Calculated properties

Calculations on Al6Rh5Ru (Immm) with r2SCAN yield a plasma frequency of 4.25 eV, a rms Fermi velocity of 7.80 ×10⁵ m/s, a resistivity times mean free path of 25.5 ×10⁻¹⁶ Ω m², a lowest plasma frequency of 4.14 eV, a highest plasma frequency of 4.46 eV and a resistivity times mean free path along best axis of 23.8 ×10⁻¹⁶ Ω m². Calculations on Sn2V6YGe4 (P6/mmm) with r2SCAN yield a plasma frequency of 2.16 eV, a rms Fermi velocity of 3.41 ×10⁵ m/s, a resistivity times mean free path of 38.0 ×10⁻¹⁶ Ω m², a lowest plasma frequency of 2.12 eV, a highest plasma frequency of 2.23 eV and a resistivity times mean free path along best axis of 35.7 ×10⁻¹⁶ Ω m².